[DFT-PBEsol] Sr₆As₃P (Cm, monoclinic): average volume per atom = 31.2 A^3/atom
[DFT-r2SCAN] Sc₄Ir₂CuAgAl₈ (Cm, monoclinic): average distance from Cu to its 9 nearest neighbors = 2.615 Å, average distance from Ag to its 9 nearest neighbors = 2.721 Å
[DFT-r2SCAN] Ag3Cu (P4/nmm): lattice parameter a = 2.892 Å, lattice constant c = 15.15 Å
[HSEsol] Zn3S2Te (Imm2): electron band mass = 0.16 m_0
[DFT-r2SCAN] MgTiCu4 (F-43m), Hf substituting for Ti, 1 in 4: lattice parameter a = 6.900 Å, mean dopant–neighbour distance over the 16 closest atoms = 2.911 Å, relative change in volume per atom = 1.093 %
[DFT-HSE06] PdZn₃ (I4/mmm, tetragonal), (100) surface, 3.7 Å film (remark: doubtful: it includes the strain energy of another functional's geometry): γ_surf = 1.24 J/m2
[PET-MAD-S 1.6 (machine-learned potential)] SrAuSn₂ (Cmcm, orthorhombic) (remark: without LO-TO splitting): highest Γ-point phonon frequency = 184 cm⁻¹
[DFT-r2SCAN] TaNbMnB4 (Imm2): magnetic moment = 0.36 μ_B/atom
[EAM (force field)] FePd₂Ni₅ (I4/mmm, tetragonal) (remark: without LO-TO splitting): highest Γ-point phonon frequency = 287 cm⁻¹
[DFT (LDA)] In₄GaNAs₄ (I4̄, tetragonal), (100) surface, 4.5 Å film: valence band maximum below the vacuum level = 4.76 eV
[DFT-PBEsol] CoV (Pm-3m), Mn substituting for Co, 1 in 16: density of states within about 0.4 eV of the Fermi energy = 1.186 states/eV per atom, spin polarization near the Fermi level = 41.77 %, net spin magnetic moment per cell = 27.49 μB, maximum spin magnetic moment on a single atom = 1.274 μB
[r2SCAN+SOC] HfRh₆Sb (P4/mmm, tetragonal), neutral Sb vacancy, 32-atom cell, from the pure elements: E_f = 3.56 eV
[DFT-HSE06] Au₅Ga₂Sn₂ (P1̄, triclinic): calculated VBM–CBM gap = 0.00 eV
[DD-RSH-CAM] Sc₃Ga₅N₈ (I4̄m2, tetragonal): calculated VBM–CBM gap = 3.61 eV
[MS-PBEl] ZnCrAlS4 (Imma): maximum spin magnetic moment on a single atom = 2.950 μB
[HSE12] Bi₂Ge₂O₇ (C2/m, monoclinic), (110) surface, 17.0 Å film: calculated VBM–CBM gap = 3.79 eV
[DFT-HSE06] TaMo₃Se₈ (Pm, monoclinic), 2D sheet, 1 layer: calculated VBM–CBM gap = 0.00 eV
[SG4] Ti₂Al (P6̄2m, hexagonal), (101̄0) surface, 4.3 Å film: WF = 3.43 eV
[DFT-PBEsol] Ba₄Sc₃O₁₀ (I4/mmm, tetragonal), neutral Ba vacancy (9-fold site), 34-atom cell, from the pure elements: E_f = 9.30 eV
[DFT-HSE06] MnC₂O₆ (R3̄, rhombohedral), 2D sheet, 4 layers (remark: doubtful: the result may have an error that comes from the set-up or the analysis): directional harmonic mean hole mass ⟨1/m_h*⟩⁻¹ = 1.806 m_0
[DFT-PBEsol] HfPtNi₄ (F4̄3m, cubic), Au at the Ni position, 1 in 16: lattice parameter a = 6.733 Å, mean dopant–neighbour distance over the 6 closest atoms = 2.462 Å, relative change in volume per atom = 2.652 %
[DFT-r2SCAN] MgBeSe₂ (Cm, monoclinic), (010) surface, 3.8 Å film: γ_surf = 0.36 J/m2
[DFT-PBEsol] TiMo₃ (Immm, orthorhombic), (010) surface, 8.8 Å film: WF = 4.58 eV
[DFT-PBEsol] HfTi2Sb (Cmcm), (010) surface, 10.0 Å film: γ_surf = 1.82 J/m2